DFT results

## clean W(110) vs. a-Si3N4 bearing 4.3 NH2/nm² and 4.3 NH/nm², initial uptake of MoOF4 after the inhibitor acetylacetone (enol) (100 Pa; a full layer wherever it stays), p_precursor = 10 Pa
transition-state theory on r2SCAN+rVV10 (no better than guessing on published processes) results
remark: this method missed its lab check on sticking probabilities; first steps on ideal surfaces, not a film's selectivity; one patch of a glass that a learned potential made; the slab has a lower form; this approach missed its lab check on selectivity; uptake on W(110) may be too high
log10[uptake rate on W(110) / uptake rate on Si3N4] at 250 °C: 0.0
log10[uptake rate on W(110) / uptake rate on Si3N4] at 400 °C: -0.1